According to scalar-relativistic MP2, the isolated neutral Kr–Ta diatomic system (lowest-lying state found, unrestricted orbitals) (remark: unlike r2SCAN's) has a net number of unpaired spins (2.2 Å apart) of 3 and a net number of unpaired spins (2.4 Å apart) of 3.
At the r²SCAN+rVV10//rev-vdW-DF2 level, the decomposition SiN(CH3)2* ⟶ N(CH3)2* + Si* over Si-terminated NbSi2(10-12) (remark: the same calculation in rev-vdW-DF2 missed its lab check; a lower path, on which other bonds change too, may exist) shows an activation barrier from the adsorbed reactant of 0.96 eV.
According to harmonic transition-state theory on rev-vdW-DF2, bond cleavage in HCN* yielding CN* + H* on ε-TaN(10-11) terminated by N atoms (remark: this method missed its lab check on barriers) has a log10 of the forward rate constant in s⁻¹ (200 °C) of 3.4, a log10 of the forward rate constant in s⁻¹ (300 °C) of 5.2, a log10 of the forward rate constant in s⁻¹ (400 °C) of 6.4, a log10 of the backward rate constant in s⁻¹ (300 °C, per site at unit coverages) of 4.1 and a log10 of the reaction probability per collision from the gas (300 °C) of 0.0.
At the PBEsol (partly with r²SCAN force constants) + T-matrix and Boltzmann transport level, arsenic incorporated on the indium sublattice (As_In) in c-indium oxide (In site with S6 symmetry, charge state +2, free-carrier scattering neglected, defect concentration 1 × 10²⁰ cm⁻³) (remark: the same calculation in r2SCAN missed its lab check on dopants that give free carriers; the defect's scattering is probably a little low) shows a lattice thermal conductivity at 300 K (free paths limited by boundaries to 20 nm) of 3.35 W/(m K), a lattice thermal conductivity at 300 K (free paths limited by boundaries to 100 nm) of 5.57 W/(m K) and a lattice thermal conductivity at 300 K (free paths limited by boundaries to 1000 nm) of 9.38 W/(m K).
According to rev-vdW-DF2, BCl3/Mo(110), clean surface (coverage 0.89 × 10¹⁴ cm⁻², molecular state) (remark: the same calculation in r2SCAN+rVV10 missed its lab check; at best metastable, as a reacted form is lower in r2SCAN+rVV10) has an adsorption energy (negative if bound) of -2.15 eV.
According to r²SCAN ΔSCF, a Ga atom (neighbours O at 1.88, 1.92, 1.92, 1.96 and 1.98 Å; nearest metal Zn at 3.15 Å) in amorphous In-Ga-Zn oxide (In:Ga:Zn = 2:2:1) (defect-free, quenched sample 3) (remark: not checked against measurements; a learned potential made the glass) has a core-level Ga 2p binding-energy shift (relative to its element's mean in the defect-free film) of -0.13 eV.
At the r²SCAN level, an In atom (neighbours O at 2.03, 2.08 and 2.13 Å; nearest metal Zn at 2.66 Å; 3.22 Å from the defect) with the most spin in its sphere at an O vacancy holding one H (charge 0; as H on metal; the missing O was bonded to 3 Zn; nearest metals Zn at 1.6 Å, Zn at 1.7 Å, Zn at 2.8 Å, Zn at 3.1 Å and In at 3.2 Å) in amorphous In-Zn mixed oxide with a molar In-to-Zn ratio of 1:2 (remark: a learned potential made the glass; this form is never the stable one in HSE06) shows a net s spin on the atom (in its PAW sphere) of 0.058 electrons, a net p spin on the atom (in its PAW sphere) of 0.080 electrons and a net d spin on the atom (in its PAW sphere) of 0.014 electrons.
According to ωB97X-D3(BJ), gaseous RuMeF3⁻ (quartet, anion of: trifluoro(methyl)ruthenium) has a Hirshfeld spin population on each F atom of 0.13.